First-principles data

adatom of H on the S face on free-standing monolayer MoSSe (Janus 2H) / DFT-HSE06 (remark: not checked against measurements) / neutral defect formation energy referenced to H2 gas: 1.51 eV